Simulation summary

We ran SevenNet-0 (machine-learned potential) on NiSi$_3$P$_4$ (I-42m) (+1% biaxial strain in the (001) plane) and found that its E$_{strain}$ is 0.654 meV per atom and its average in-plane stress (tensile positive) is 0.607 GPa.
When lithium antimonide (Li$_3$Sb) (Fm-3m) (+1% uniaxial strain along [111], other dimensions held) is calculated with GGA-PBEsol, the E$_{strain}$ is 0.456 meV per atom and the uniaxial stress σ (positive in tension) is 0.973 GPa.
When B2 MgAu (Pm-3m) (-2.4% uniaxial strain along [001], other dimensions held) is calculated with EAM (force field), the E$_{strain}$ is 3.101 meV per atom and the uniaxial stress σ (positive in tension) is -2.223 GPa.
We ran MACE-MPA-0 (machine-learned potential) on D022 vanadium trialuminide (I4/mmm) (+3% biaxial strain in the (001) plane, other dimensions held) and found that its E$_{strain}$ is 21.93 meV per atom and its average in-plane stress (tensile positive) is 7.549 GPa.
When InAlN2 (R-3m) (+2% biaxial strain in the (0001) plane) is calculated with GGA-PBE, the E$_{strain}$ is 12.24 meV per atom and the average in-plane stress (tensile positive) is 8.690 GPa.
We ran r²SCAN+D3(BJ) on silicon carbide (SiC) (Cmmm) (+2.25% shear strain between [010] and [100]) and found that its E$_{strain}$ is 0.302 meV per atom and its shear stress σ$_s$ is 0.326 GPa.
When ScAlN2 (P3m1) (-1.5% biaxial strain in the (0001) plane) is calculated with PET-OMat-S (machine-learned potential), the E$_{strain}$ is 4.085 meV per atom and the average in-plane stress (tensile positive) is -3.494 GPa.
We ran GGA-PBEsol on SrMg2Sb2 (P-3m1) (-2% biaxial strain in the (0001) plane) and found that its E$_{strain}$ is 7.112 meV per atom and its average in-plane stress (tensile positive) is -1.960 GPa.
When BeZnS$_2$ (P3m1) (+1% uniaxial strain along [0001]) is calculated with SevenNet-0 (machine-learned potential), the E$_{strain}$ is 0.721 meV per atom and the uniaxial stress σ (positive in tension) is 1.326 GPa.
We ran MACE-MPA-0 (machine-learned potential) on rock-salt TiC (Fm-3m) (+2.4% biaxial strain in the (001) plane, other dimensions held) and found that its E$_{strain}$ is 23.60 meV per atom and its average in-plane stress (tensile positive) is 14.37 GPa.
We ran PBEsol+D3 on ordered Ga$_{0.5}$Al$_{0.5}$P (P3m1) (-1% biaxial strain in the (0001) plane) and found that its E$_{strain}$ is 2.456 meV per atom and its average in-plane stress (tensile positive) is -2.005 GPa.
When gamma-TiCu (P4/nmm) (-3.6% biaxial strain in the (110) plane, other dimensions held) is calculated with EAM (force field), the E$_{strain}$ is 34.91 meV per atom and the average in-plane stress (tensile positive) is -11.57 GPa.
When Ge$_2$SiC (P-4m2) (+1.5% biaxial strain in the (001) plane) is calculated with PET-OMat-S (machine-learned potential), the E$_{strain}$ is 3.872 meV per atom and the average in-plane stress (tensile positive) is 2.548 GPa.
We ran SevenNet-0 (machine-learned potential) on Cu (Fm-3m) (-0.75% biaxial strain in the (001) plane) and found that its E$_{strain}$ is 0.522 meV per atom and its average in-plane stress (tensile positive) is -0.965 GPa.
When alpha-gallium nitride (+0.75% biaxial strain in the (0001) plane) is calculated with PET-OMAD-S (machine-learned potential), the E$_{strain}$ is 1.654 meV per atom and the average in-plane stress (tensile positive) is 3.043 GPa.
When antifluorite Rb2Se (Fm-3m) (+1.5% biaxial strain in the (001) plane) is calculated with r²SCAN, the E$_{strain}$ is 1.616 meV per atom and the average in-plane stress (tensile positive) is 0.408 GPa.